Calculated properties

Crystal & Space group & Case & Method & Remark & E$_{b}$(solute–vacancy), with E$_{b}$ > 0 for attraction [eV] \\
\hline
niobium carbide & Fm$\bar{3}$m, No. 225 & vacancy-mediated Ir diffusion, on Nb's site, paired with a vacancy of Nb & r²SCAN & not checked against measurements & 0.31 \\
rhodium aluminide & Pm$\bar{3}$m, No. 221 & vacancy-mediated Ge diffusion, on Rh's site, paired with a vacancy of Rh & optB86b-vdW on r2SCAN geometries & not checked against measurements & 0.11 \\